Simulation summary

## titanium(IV) selenide (space group Pca21), under 2 GPa pressure
PBEsol results
remark: doubtful: it includes the strain energy of another functional's geometry
relative enthalpy ΔH vs. the P42/nmc polymorph: -177.7 meV atom⁻¹